LaRh6GeAs3 (space group P-6m2) / r²SCAN / rigidity modulus 65 GPa / Young's modulus (Y) 176 GPa
Ti48PbSi15 (space group P-6m2) / r²SCAN / cell volume per atom 16 Å3/atom
Li2LuHfN3 (space group R3m), neutral N vacancy / r²SCAN / vacancy-induced change in total magnetic moment 0.00 Bohr magnetons
Ti3SnO8 (space group Immm, No. 71) / r²SCAN / separation between the self-trapped electron level and the bottom of the conduction band 0.82 eV / electron self-trapping energy 0.13 eV / depth of the self-trapped electron level on Ti 0.82 eV
Ti2RuCu (space group P4/mmm, No. 123) / r²SCAN / bulk modulus B 183 GPa
CuGaSiTe4 (space group I-4, No. 82), Sb(Te) center / the study of a defect (r²SCAN, against HSE06's band edges) / dopant formation energy at mid-gap 1.42 eV
Cs8PdI6 (space group I4/mmm), species: O2 / r²SCAN+rVV10 / energy release (−ΔE) on reactive uptake of O2 7.81 eV per molecule / O2 uptake by weight in the first reaction step 0.6 %
Re3CO (space group P-3m1) / r²SCAN / cell volume per atom 12 Å3/atom
Pd5BiS2 (space group I4/mmm) / r²SCAN+rVV10 / cell volume per atom 18 Å3/atom
CuNiPtTe3 (space group C2/m, No. 12) / r²SCAN+rVV10 / ρ_calc 8.59 g/cm^3 / energy above the convex hull of competing phases 138 meV atom⁻¹ / crystal binding energy relative to isolated atoms 3.93 eV per atom / DOS at the Fermi level 0.52 per eV per atom
NaCaSb (space group P-62m, No. 189) / r²SCAN+rVV10 / cell volume per atom 29 Å3/atom
NbTe2Se2 (011) surface (space group C2/c, No. 15) / r²SCAN+rVV10 / work function Φ 4.4 eV